Calculated properties

CaNa2Sb2Sr [P-4m2], superlattice, 1/1 stacking
functional: WC
E_form: -0.78 eV/atom

YZrCoNiAl [Pmm2], 1 + 1 superlattice
functional: r2SCAN meta-GGA
average distance d_avg from Ni to the 10 nearest atoms: 2.744 angstrom

ordered CdSe0.5S0.5 [P3m1], superlattice, 3/3 stacking
functional: HSE06 hybrid DFT
cell volume per atom: 27.2 Å³/atom

CoGeSiV [Pmm2], superlattice, 1/1 stacking
functional: r2SCAN meta-GGA
theoretical density: 6.832 g/cm³
mean nearest-neighbour (NN) spacing: 2.414 angstrom
unit-cell edge length a: 3.568 angstrom
cell length b: 3.569 angstrom
lattice constant c: 8.040 angstrom
average distance d_avg from Ge to the 4 nearest atoms: 2.425 angstrom

Na2RhSbSe4 [P2/m], superlattice, 1/1 stacking
functional: DFT (PBEsol)
bulk modulus B_0: 45 GPa

Au2KP [I-42d]
functional: DFT (PBEsol)
E_form: -0.32 eV/atom

Se2Si [I-42d]
functional: PET-MAD-S 1.6 (machine-learned potential)
bulk modulus B_0: 26 GPa

Co3Ir4Ni3 [P4/mmm], superlattice, 1/1 stacking
functional: PET-OMat-S (machine-learned potential)
Voigt–Reuss–Hill shear modulus: 121.7 GPa
isotropic Young's modulus in the Voigt–Reuss–Hill (VRH) scheme: 303.5 GPa
ν (Hill average): 0.247
longitudinal sound speed in the polycrystalline material: 4.905 km s⁻¹
v_t (polycrystal): 2.842 km s⁻¹
Θ_D (elastic): 406.1 K

C3Mg2 [C2/m]
functional: HSE06+BSE
lowest direct exciton binding energy: 0.287 eV
lowest optically allowed excitonic transition energy: 2.809 eV
reflectance (589 nm): 23.96 %
n(589 nm): 2.918

Cu3Mg2Pt [R-3m]
functional: DFT-LDA
calculated bandgap: 0.00 eV

ordered IrSn0.5Ge0.5 [P-6m2], superlattice, 1/1 stacking
functional: r2SCAN meta-GGA
reflectance (589 nm): 64.05 %
n(589 nm): 2.089
k (589 nm): 3.701
n(193 nm): 1.879
k (193 nm): 2.709

CuPdSe2Te2 [P2/m], superlattice, 1/1 stacking
functional: DFT (PBEsol)
E_form: -0.18 eV/atom

Mg2S4SeTeZn4 [Cm]
functional: r2SCAN meta-GGA
cell volume per atom: 22.6 Å³/atom

HNbS2, isolated sheet
functional: TASK
electron affinity: 4.10 eV

Mo3Si2V3 [R-3], superlattice, 2/2 stacking
functional: r2SCAN meta-GGA
theoretical density: 7.563 g/cm³
mean nearest-neighbour (NN) spacing: 2.427 angstrom
unit-cell edge length a: 6.760 angstrom
lattice constant c: 16.54 angstrom
average distance d_avg from Mo to the 14 nearest atoms: 2.789 angstrom
average distance d_avg from V to the 14 nearest atoms: 2.764 angstrom

MgCdAt4 [I-4], 1 + 1 superlattice
functional: DFT (PBEsol)
cell volume per atom: 42.9 Å³/atom

zircon-type CrLuO4
functional: DFT (PBEsol)
electronic DOS in a window of about ±0.4 eV centered on the Fermi energy: 0.407 states/eV per atom
spin polarization around the Fermi energy: 92.69 %
largest local spin magnetic moment μ_spin: 0.905 Bohr magnetons

Lu2SbAs [R-3m]
functional: AM05
electronic DOS in a window of about ±0.4 eV centered on the Fermi energy: 0.173 states/eV per atom

Ag2Mg3Sr [P6/mmm]
functional: r2SCAN meta-GGA
unit-cell edge length a: 6.041 angstrom
lattice constant c: 4.572 angstrom
theoretical density: 4.324 g/cm³
mean nearest-neighbour (NN) spacing: 2.977 angstrom
average distance d_avg from Sr to the 18 nearest atoms: 3.688 angstrom

BaCu2Si4Sr [C2/m], superlattice, 2/2 stacking
functional: r2SCAN meta-GGA
theoretical density: 4.752 g/cm³
mean nearest-neighbour (NN) spacing: 2.605 angstrom
unit-cell edge length a: 17.70 angstrom
cell length b: 4.484 angstrom
lattice constant c: 8.178 angstrom
β (conventional cell): 90.03 degrees

HfFe2Al [Fm-3m]
functional: DFT (PBEsol)
theoretical density: 10.03 g/cm³
mean nearest-neighbour (NN) spacing: 2.574 angstrom
unit-cell edge length a: 5.944 angstrom
average distance d_avg from Hf to the 8 nearest atoms: 2.574 angstrom

FeRuSi4 [Pmma], superlattice, 2/2 stacking
functional: rMS-RPBEl
cell volume per atom: 13.3 Å³/atom

GaIr2Sn [P-6m2]
functional: MS2
remark: doubtful: it includes the strain energy of another functional's geometry
E_form: -0.17 eV/atom

Ag2LiSb2Yb [P-3m1]
functional: DFT (PBEsol)
remark: doubtful: the average over energy may be far from the value at the Fermi level itself, and can even change the other way
electronic DOS in a window of about ±0.4 eV centered on the Fermi energy: 1.982 states/eV per atom